Ga at the Ir position in A15 Nb3Ir (1 in 8) was studied in PET-MAD-S 1.6 (machine-learned potential), where its substitution energy equals 0.9 eV.

A (100) slab of BaAu2AgGa (I-4m2) (4.4 Å film) was studied in HSE06, where its computed band gap equals 0.0 eV.

Cd2SPo (I-42d) was studied in PBEsol (remark: without LO-TO splitting), where its top optical phonon equals 264 cm-1.

Within rev-vdW-DF2, a neutral Pt-on-Si antisite in YPtSi (Pnma) (24-atom cell) is found to have a density of states within about 0.4 eV of the Fermi level of 0.483 states/eV per atom.

Within r²SCAN, Ti at the Sr position in tetragonal perovskite SrHfO3 (1 in 8) is found to have a lattice constant a of 5.721 Å, a lattice constant c of 8.177 Å, a mean distance from the doped site to its 8 nearest neighbours of 2.711 Å and a change in volume per atom of -1.484 %.

S at the Se position in CsHg2InSe4 (I222) (1 in 16) was studied in PBEsol, where its substitution energy equals -0.1 eV.

Within r²SCAN, a neutral W vacancy in WCrB (Immm) (30-atom cell) is found to have a largest shift of a host atom of 0.077 Å.

Within r²SCAN, Mn substituting for V (site 4 of 5) in V12AuSi3 (Pmmm) (1 in 24) is found to have a density of states within about 0.4 eV of the Fermi level of 1.082 states/eV per atom.